r2SCAN+rVV10 run on cubic BaSrAuBi intermetallic [F-43m] finished: bulk modulus B = 38 GPa